MACE-MPA-0 (machine-learned potential) gives tetragonal GaTi₄Si (space group I422) an energy of formation of -0.47 eV per atom.

GGA-PBEsol predicts that trigonal PbSrSeO₆ (space group P312) has an energy of formation of -1.33 eV per atom.

PET-OMAD-S (machine-learned potential) gives Cd3BeS2Te2 (space group R3m) an energy of formation of -0.49 eV per atom.

PET-OMat-S (machine-learned potential) predicts that Sn3Ge (space group Fm-3m) has an energy of formation of 0.15 eV per atom.

r2SCAN+SOC gives tetragonal Pd₂PtSc (space group P4/mmm) an energy of formation of -0.96 eV per atom.

r²SCAN gives Ag4InGaO8 (space group I-4) an energy of formation of -0.64 eV per atom.

HSE predicts that monoclinic ScTaO₄ (scandium orthotantalate) (space group C2/m) has an energy of formation of -3.34 eV per atom.

GGA-PBEsol gives K2TiCl2I4 (space group C2/m) an energy of formation of -1.46 eV per atom.

vdW-DF-cx gives tetragonal Ga₂CuAgSe₄ (space group I-42m) an energy of formation of -0.36 eV per atom.

HSE gives rhombohedral Al₅Ga₂P₄Sb₃ (space group R3m) an energy of formation of -0.42 eV per atom.

RPA@r2SCAN predicts that rhombohedral NbVC (space group R3m) has an energy of formation of -0.42 eV per atom.

r²SCAN predicts that orthorhombic AlCu₄Ti (space group Cmmm) has an energy of formation of -0.22 eV per atom.

r²SCAN predicts that tetragonal Cr₅V₃ (space group P4/mmm) has an energy of formation of 0.07 eV per atom.

PET-OMAD-S (machine-learned potential) gives trigonal W₃Nb₂C₂N₃ (space group P3m1) an energy of formation of -0.62 eV per atom.

r²SCAN predicts that orthorhombic Ca₄SeS₂Te (space group Pmmm) has an energy of formation of -2.23 eV per atom.

PET-MAD-S 1.6 (machine-learned potential) predicts that trigonal Al₆Mg₂CaC₆ (space group P-31m) has an energy of formation of -0.26 eV per atom.